Calculated properties

Calculations on BaCa4Ge3 (P4/mmm, no. 123) with r2SCAN yield a barium 5d density of states at the Fermi energy per eV per barium atom of 0.19, a calcium 3d density of states at the Fermi energy per eV per calcium atom of 0.30, a germanium 4s density of states at the Fermi energy per eV per germanium atom of 0.015 and a germanium 4p density of states at the Fermi energy per eV per germanium atom of 0.38.
With r2SCAN, we obtain for La3NiRh2InSn2 (Amm2, no. 38) a lanthanum 5d density of states at the Fermi energy per eV per lanthanum atom of 0.73, a lanthanum 4f density of states at the Fermi energy per eV per lanthanum atom of 0.099, a nickel 3d density of states at the Fermi energy per eV per nickel atom of 0.64, a rhodium 4d density of states at the Fermi energy per eV per rhodium atom of 0.46, an indium 5s density of states at the Fermi energy per eV per indium atom of 0.035 and an indium 5p density of states at the Fermi energy per eV per indium atom of 0.69.
Calculations on Ba2AgZn2Al (Ibam, no. 72) with r2SCAN yield a barium 5d density of states at the Fermi energy per eV per barium atom of 0.85, a silver 4d density of states at the Fermi energy per eV per silver atom of 0.038, a zinc 3d density of states at the Fermi energy per eV per zinc atom of 0.008 and an aluminum 3p density of states at the Fermi energy per eV per aluminum atom of 0.59.
With r2SCAN+rVV10, we obtain for Pt3Bi4Te2 (P31m, no. 157) a platinum 5d density of states at the Fermi energy per eV per platinum atom of 0.16, a bismuth 6s density of states at the Fermi energy per eV per bismuth atom of 0.026, a bismuth 6p density of states at the Fermi energy per eV per bismuth atom of 0.44, a tellurium 5s density of states at the Fermi energy per eV per tellurium atom of 0.016 and a tellurium 5p density of states at the Fermi energy per eV per tellurium atom of 0.42.
Calculations on IrPdB (Fdd2, no. 43) with r2SCAN yield an iridium 5d density of states at the Fermi energy per eV per iridium atom of 0.51, a palladium 4d density of states at the Fermi energy per eV per palladium atom of 0.47 and a boron 2p density of states at the Fermi energy per eV per boron atom of 0.099.
With r2SCAN, we obtain for LiIr5Be6 (Immm, no. 71) an iridium 5d density of states at the Fermi energy per eV per iridium atom of 0.46.
With r2SCAN, we obtain for ZrPt9In2 (P4/mmm, no. 123) a zirconium 4d density of states at the Fermi energy per eV per zirconium atom of 0.18, a platinum 5d density of states at the Fermi energy per eV per platinum atom of 0.66, an indium 5s density of states at the Fermi energy per eV per indium atom of 0.045 and an indium 5p density of states at the Fermi energy per eV per indium atom of 0.053.
Calculations on EuCoAs2 (Cmcm, no. 63) with r2SCAN yield a europium 5d density of states at the Fermi energy per eV per europium atom of 0.26, a europium 4f density of states at the Fermi energy per eV per europium atom of 0.78, a cobalt 3d density of states at the Fermi energy per eV per cobalt atom of 0.92, an arsenic 4s density of states at the Fermi energy per eV per arsenic atom of 0.043 and an arsenic 4p density of states at the Fermi energy per eV per arsenic atom of 0.27.
With r2SCAN, we obtain for CaAuAl6 (P4/mmm, no. 123) a calcium 3d density of states at the Fermi energy per eV per calcium atom of 0.12, a gold 5d density of states at the Fermi energy per eV per gold atom of 0.016 and an aluminum 3p density of states at the Fermi energy per eV per aluminum atom of 0.15.
Calculations on Ni2Sb3 (R-3c, no. 167) with r2SCAN yield a nickel 3d density of states at the Fermi energy per eV per nickel atom of 0.47, an antimony 5s density of states at the Fermi energy per eV per antimony atom of 0.072 and an antimony 5p density of states at the Fermi energy per eV per antimony atom of 0.37.
With r2SCAN+rVV10, we obtain for VRuBi (P4/nmm) a vanadium 3d density of states at the Fermi energy per eV per vanadium atom of 0.68, a ruthenium 4d density of states at the Fermi energy per eV per ruthenium atom of 0.64, a bismuth 6s density of states at the Fermi energy per eV per bismuth atom of 0.054 and a bismuth 6p density of states at the Fermi energy per eV per bismuth atom of 0.29.
Calculations on CaPtAuGe2 (P4/nmm, no. 129) with r2SCAN yield a calcium 3d density of states at the Fermi energy per eV per calcium atom of 0.33, a platinum 5d density of states at the Fermi energy per eV per platinum atom of 0.23, a gold 5d density of states at the Fermi energy per eV per gold atom of 0.14, a germanium 4s density of states at the Fermi energy per eV per germanium atom of 0.053 and a germanium 4p density of states at the Fermi energy per eV per germanium atom of 0.46.